First-principles data

PtNi3 in C2/m, (100) surface, 4.2 Å film | PBE | mean distance to the nearest neighbour 2.491 Å | distance between the film's outermost nuclei 2.208 Å | shortest distance between two atoms 2.464 Å
(0001)-oriented corundum-type Ga₂O₃ surface, 9.0 Å slab | PBEsol | mean distance to the nearest neighbour 1.880 Å | distance between the film's outermost nuclei 6.840 Å | shortest distance between two atoms 1.782 Å
ZrSiC2 in R3m, (11-20) surface, 6.6 Å film | r²SCAN | mean distance to the nearest neighbour 1.923 Å | distance between the film's outermost nuclei 5.336 Å | shortest distance between two atoms 1.815 Å
(112̄0)-oriented CoPtSi₄ surface in R3̄m, 5.8 Å slab | PBEsol | mean distance to the nearest neighbour 2.293 Å | distance between the film's outermost nuclei 3.971 Å | shortest distance between two atoms 2.252 Å
(110)-oriented chalcopyrite GaLiTe₂ surface in I4̄2d, 4.5 Å slab | PBE | mean distance to the nearest neighbour 2.578 Å | distance between the film's outermost nuclei 3.252 Å | shortest distance between two atoms 2.506 Å
(110)-oriented ordered Cd₀.₅Hg₀.₅S surface in Pmn2₁, 14.6 Å slab | r²SCAN | mean distance to the nearest neighbour 2.497 Å | distance between the film's outermost nuclei 12.58 Å | shortest distance between two atoms 2.414 Å
(010)-oriented ZrHf₃CN surface in Amm2, 15.1 Å slab | PBEsol | mean distance to the nearest neighbour 2.219 Å | distance between the film's outermost nuclei 14.12 Å | shortest distance between two atoms 2.174 Å
Cs2GeCl6, (111) film, about 11 Å thick, with Ag for the outermost Cs | LDA | mean distance to the nearest neighbour 2.434 Å | height between the outermost atoms 8.392 Å | distance from a replaced site to the nearest atom of the rest of the film 2.438 Å
(110)-oriented ScYN₂ surface in P4/mmm, 9.4 Å slab | PBEsol | mean distance to the nearest neighbour 2.232 Å | distance between the film's outermost nuclei 7.131 Å | shortest distance between two atoms 2.119 Å
(0001)-oriented CdAg₃ surface in P6₃/mmc, 4.7 Å slab | PBEsol | mean distance to the nearest neighbour 2.880 Å | distance between the film's outermost nuclei 2.551 Å | shortest distance between two atoms 2.873 Å
(100)-oriented In₂AuNi₃ surface in I4mm, 7.8 Å slab | PBEsol | mean distance to the nearest neighbour 2.521 Å | distance between the film's outermost nuclei 6.740 Å | shortest distance between two atoms 2.337 Å
NbS2 in P42/mnm, (100) surface, 9.0 Å film | PBEsol | mean distance to the nearest neighbour 2.368 Å | distance between the film's outermost nuclei 8.733 Å | shortest distance between two atoms 2.318 Å